First-principles data

compound & symmetry & case & functional & remark & result \\
\hline
4H-SiC & P63mc & P on Si's site next to a vacancy of Si, in its lowest form at each charge & HSE06 & not checked against measurements & defect level E(-1/-2) − E$_{v}$, hydrostatic strain with ΔV/V₀ = -1.5% 2.380 eV; defect level E(-1/-2) − E$_{v}$, hydrostatic strain with ΔV/V₀ = +1.5% 2.333 eV; CTL (-1/-2) referenced to the valence band edge, -2% in-plane biaxial strain on (001) 2.315 eV; CTL (-1/-2) referenced to the valence band edge, +2% in-plane biaxial strain on (001) 2.229 eV; (-1/-2) charge transition level above the VBM at -1% strain under uniaxial stress along [100], most favorable defect orientation 2.288 eV; (-1/-2) charge transition level above the VBM at +1% strain under uniaxial stress along [100], most favorable defect orientation 2.299 eV \\
α-Al2O3 & R-3c & La on Al's site next to La on Al's site, in its lowest form at each charge & HSE06 & the supercell may bias an open shell's anisotropy; not checked against measurements & defect level E(+1/0) − E$_{v}$, hydrostatic strain with ΔV/V₀ = -1.5% 1.093 eV; defect level E(+1/0) − E$_{v}$, hydrostatic strain with ΔV/V₀ = +1.5% 1.094 eV; CTL (+1/0) referenced to the valence band edge, -2% in-plane biaxial strain on (001) 1.165 eV; CTL (+1/0) referenced to the valence band edge, +2% in-plane biaxial strain on (001) 0.827 eV; (+1/0) charge transition level above the VBM at -1% strain under uniaxial stress along [100], most favorable defect orientation 1.121 eV; (+1/0) charge transition level above the VBM at +1% strain under uniaxial stress along [100], most favorable defect orientation 1.070 eV \\
wurtzite GaN & P63mc & Be on Ga's site next to interstitial F, in its lowest form at each charge & HSE06 & the pair may not be bound; not checked against measurements & defect level E(-1/-2) − E$_{v}$, hydrostatic strain with ΔV/V₀ = -1.5% 2.207 eV; defect level E(-1/-2) − E$_{v}$, hydrostatic strain with ΔV/V₀ = +1.5% 2.156 eV; CTL (-1/-2) referenced to the valence band edge, -2% in-plane biaxial strain on (001) 2.263 eV; (-1/-2) charge transition level above the VBM at -1% strain under uniaxial stress along [100], most favorable defect orientation 2.158 eV; (-1/-2) charge transition level above the VBM at +1% strain under uniaxial stress along [100], most favorable defect orientation 2.128 eV \\
monoclinic HfO2 & P21/c & Lu on Hf's site next to Ta on Hf's site, in its lowest form at each charge & HSE06 & the supercell may bias an open shell's anisotropy; not checked against measurements & defect level E(+1/0) − E$_{v}$, hydrostatic strain with ΔV/V₀ = -1.5% 0.304 eV; defect level E(+1/0) − E$_{v}$, hydrostatic strain with ΔV/V₀ = +1.5% 0.317 eV; CTL (+1/0) referenced to the valence band edge, -2% in-plane biaxial strain on (001) 0.320 eV; CTL (+1/0) referenced to the valence band edge, +2% in-plane biaxial strain on (001) 0.341 eV; (+1/0) charge transition level above the VBM at -1% strain under uniaxial stress along [100] 0.311 eV; (+1/0) charge transition level above the VBM at +1% strain under uniaxial stress along [100] 0.300 eV \\
α-quartz SiO2 & P3221 & C on Si's site next to N on O's site, in its lowest form at each charge & HSE06 & the supercell may bias an open shell's anisotropy; not checked against measurements & defect level E(0/-1) − E$_{v}$, hydrostatic strain with ΔV/V₀ = -1.5% 3.938 eV; defect level E(0/-1) − E$_{v}$, hydrostatic strain with ΔV/V₀ = +1.5% 3.897 eV; CTL (0/-1) referenced to the valence band edge, -2% in-plane biaxial strain on (001) 3.958 eV; CTL (0/-1) referenced to the valence band edge, +2% in-plane biaxial strain on (001) 3.845 eV; (0/-1) charge transition level above the VBM at -1% strain under uniaxial stress along [100], most favorable defect orientation 3.942 eV; (0/-1) charge transition level above the VBM at +1% strain under uniaxial stress along [100], most favorable defect orientation 3.905 eV \\
diamond cubic Si & Fd$\bar{3}$m & N-S pair ($\mathrm{N_{i}}$–$\mathrm{S_{Si}}$), lowest-energy configuration for each charge state & HSE06 & - & defect level E(+1/0) − E$_{v}$, hydrostatic strain with ΔV/V₀ = -1.5% 1.089 eV; defect level E(+1/0) − E$_{v}$, hydrostatic strain with ΔV/V₀ = +1.5% 1.108 eV; (+1/0) charge transition level above the VBM at -1% strain under uniaxial stress along [110], most favorable defect orientation 1.023 eV \\
rock-salt MgO & - & Li-Ga pair ($\mathrm{Li_{Mg}}$–$\mathrm{Ga_{Mg}}$), lowest-energy configuration for each charge state & HSE06 & the pair may not be bound; not checked against measurements & defect level E(0/-2) − E$_{v}$, hydrostatic strain with ΔV/V₀ = -1.5% 6.247 eV; defect level E(0/-2) − E$_{v}$, hydrostatic strain with ΔV/V₀ = +1.5% 5.961 eV; E$_{v}$-referenced 0/-2 charge-state transition energy at -2% biaxial strain in the (001) plane, most favourable orientation 6.322 eV; E$_{v}$-referenced 0/-2 charge-state transition energy at +2% biaxial strain in the (001) plane, most favourable orientation 5.824 eV; (0/-2) charge transition level above the VBM at -1% strain under uniaxial stress along [110], most favorable defect orientation 6.130 eV; (0/-2) charge transition level above the VBM at +1% strain under uniaxial stress along [110], most favorable defect orientation 5.991 eV \\